DFT results

Formula  Case  Functional  Remark  Gain of s electrons in the atom's sphere (relative to the same atom without the defect)
indium zinc oxide (amorphous, 5 In per 1 Zn)  In atom (with a share of the trapped electrons; neighbours O at 2.07, 2.15, 2.23 and 2.28 Å; nearest metal In at 2.83 Å; 3.31 Å from the defect) at interstitial H (charge -1; as a hydroxyl; nearest metals In at 2.6 Å, In at 3.0 Å, In at 3.0 Å, In at 3.3 Å and In at 3.3 Å)  DFT-r2SCAN  a learned potential made the glass; the structure isn't a minimum in HSE06; it may ionize in a larger cell; metals trap two of the electrons, and in HSE06 such forms are almost never as stable as charge +1; includes a lasting rearrangement of the glass  0.09
amorphous In-Ga-Zn oxide (In:Ga:Zn = 3:2:1)  Ga atom (with a share of the trapped electrons; neighbours O at 1.90, 1.92 and 1.98 Å; nearest metal In at 2.69 Å; 2.34 Å from the defect) at interstitial H (charge -1; as a hydroxyl; nearest metals Ga at 2.3 Å, In at 2.5 Å, Ga at 2.5 Å, In at 2.6 Å and In at 2.9 Å)  DFT-r2SCAN  a learned potential made the glass; metals trap two of the electrons, and in HSE06 such forms are almost never as stable as charge +1; includes a lasting rearrangement of the glass  0.11
am-In2O3  In atom (with a share of the trapped electrons; neighbours O at 2.14, 2.17 and 2.18 Å; H at 2.08 Å; nearest metal In at 2.85 Å; 1.69 Å from the defect) at an O vacancy holding one H (charge -1; as H on metal; the missing O was bonded to 3 In; nearest metals In at 1.7 Å, In at 1.9 Å, In at 2.2 Å, In at 3.3 Å and In at 3.7 Å)  DFT-r2SCAN  a learned potential made the glass; the structure isn't a minimum in HSE06; it may ionize in a larger cell; metals trap two of the electrons, and in HSE06 such forms are almost never as stable as charge +1  0.11
indium zinc oxide (amorphous, 1 In per 3 Zn)  In atom (with a share of the trapped electrons; neighbours O at 2.14, 2.19 and 2.22 Å; nearest metal In at 2.86 Å; 1.79 Å from the defect) at an O vacancy (charge 0; the missing O was bonded to 3 In and 1 Zn; nearest metals In at 1.8 Å, In at 2.0 Å, Zn at 2.5 Å, In at 2.7 Å and In at 3.5 Å)  DFT-r2SCAN  a learned potential made the glass; it may ionize in a larger cell  0.16
amorphous mixed oxide of indium, gallium and zinc in the atomic proportions 1:3:6  Zn atom (with a share of the trapped electrons; neighbours O at 1.94, 1.98 and 1.99 Å; nearest metal Zn at 2.39 Å; 3.46 Å from the defect) at interstitial H (charge -1; as a hydroxyl; nearest metals Zn at 2.2 Å, Zn at 2.4 Å, Ga at 2.4 Å, Zn at 2.7 Å and Zn at 2.8 Å)  DFT-r2SCAN  a learned potential made the glass; metals trap two of the electrons, and in HSE06 such forms are almost never as stable as charge +1; includes a lasting rearrangement of the glass  0.06
gallium zinc oxide (amorphous, 1 Ga per 2 Zn)  Zn atom (with a share of the trapped electrons; neighbours O at 1.94 and 1.94 Å; nearest metal Ga at 2.47 Å; 1.29 Å from the defect) at an O vacancy (charge 0; the missing O was bonded to 1 Ga and 2 Zn; nearest metals Zn at 1.3 Å, Ga at 1.6 Å, Zn at 2.2 Å, Zn at 3.4 Å and Ga at 3.4 Å)  DFT-r2SCAN  a learned potential made the glass  0.12
indium gallium oxide (amorphous, 1 In per 1 Ga)  In atom (with a share of the trapped electrons; neighbours O at 2.18, 2.22, 2.31, 2.40 and 2.51 Å; nearest metal Ga at 2.86 Å; 1.98 Å from the defect) at an O vacancy with one H 2.1 Å away (charge -1; as H on metal; the missing O was bonded to 2 In and 1 Ga; the metals nearest to the vacant site are Ga at 1.6 Å, In at 2.0 Å, In at 2.2 Å, In at 3.7 Å and Ga at 3.7 Å)  DFT-r2SCAN  a learned potential made the glass; it may ionize in a larger cell; metals trap two of the electrons, and in HSE06 such forms are almost never as stable as charge +1  0.13
indium gallium oxide (amorphous, 2 In per 1 Ga)  In atom (with a share of the trapped electrons; neighbours O at 2.12, 2.21, 2.26, 2.31 and 2.48 Å; nearest metal Ga at 2.77 Å; 2.0 Å from the defect) at an O vacancy (charge 0; the missing O was bonded to 2 In and 1 Ga; nearest metals Ga at 1.6 Å, In at 2.0 Å, In at 2.6 Å, In at 3.1 Å and In at 3.4 Å)  DFT-r2SCAN  a learned potential made the glass  0.09